Simulation summary

DFT (r2SCAN) run on Sc₃MnIr₄ in P4/mmm finished: total magnetic moment per atom = 0.00 Bohr magnetons per atom
DFT (r2SCAN) run on Y₃Ir₂Pd in P4/mmm finished: total magnetic moment per atom = 0.00 Bohr magnetons per atom
DFT (r2SCAN) run on KReF₆ in R-3m finished: total magnetic moment per atom = 0.25 Bohr magnetons per atom
r²SCAN+U run on YVSbO₆ in Cc finished: total magnetic moment per atom = 0.11 Bohr magnetons per atom